B on Si's site near the interface of SiO2 on Si(001) (model 2) (8.0 Å into the Si from interface 1) was studied in TASK (remark: one site in one model; shallow levels aren't counted), where its stable charge across the gap of Si equals -1 e.